Computed values

compound; symmetry; case; expt.; functional; remark; result
MoPtS4; C2/m; at the lattice parameters of PtMoSe4; -; rev-vdW-DF2; -; density of electronic states g(E) within roughly 0.2 eV on either side of the Fermi level 0.563 states/eV per atom
15R-CSi; -; ε = +1.6% along [1-100], all other strain components zero; unstrained CSi (3C, F-43m): smallest direct gap = 6.0 eV (298 K); mBJ; -; calculated minimum direct energy gap 4.185 eV
Cu2NiRu5; R-3m; -; -; r2SCAN; -; calculated E_gap 0.00 eV
BiCsSe2; R-3m; -; -; r2SCAN; -; volume 34.3 Å3/atom
CoSiTa; R-3m; -; -; SevenNet-l3i5 (machine-learned potential); -; volume 15.2 Å3/atom
melilite-type Ba2CuGe2O7; -; -; -; PET-OMat-S (machine-learned potential); -; volume 17.0 Å3/atom
BP2Sc4; I4/mmm; -; -; SCAN+rVV10; -; density of electronic states g(E) within roughly 0.2 eV on either side of the Fermi level 0.568 states/eV per atom
InGa4PAs4; R3m; at 4 GPa; -; r2SCAN; -; volume 22.2 Å3/atom
Au2InMn; Pmmm; -; -; TM; -; "density of electronic states g(E) within roughly 0.4 eV on either side of the Fermi level 0.477 states/eV per atom; maximum spin magnetic moment on a single atom 3.856 Bohr magnetons"
S2Se4TaW2; P3m1; -; -; rVV10; -; ΔHf -0.69 eV/atom
BiNaO6SrTi; F-43m; -; -; MS0; -; volume 13.0 Å3/atom
Fe2Si2Th; I4/mmm; ε = -3.6% along [100], all other strain components zero; -; LDA; -; density of electronic states g(E) within roughly 0.2 eV on either side of the Fermi level 0.616 states/eV per atom
Na2SSe3SnZn; Cm; -; -; PET-OMAD-S (machine-learned potential); -; B0 33 GPa
Co3AuAl4; P3m1; -; -; r2SCAN+rVV10; -; calculated E_gap 0.00 eV
Br4OW; I4; -2.25% equibiaxial strain in (001); -; LDA; -; hole conductivity effective mass (directional harmonic mean) 0.425 m_0
Al7CoCu6; P2/m; -; -; LDA; doubtful: it includes the strain energy of another functional's geometry; ΔHf -0.27 eV/atom